Calculated properties

monoclinic La3Pd2Sn4(010) surface in C2/m, 7.0 Å film by hybrid DFT (HSE06) (remark: doubtful: it includes the strain energy of another functional's geometry) → surface formation energy 1.05 J/m²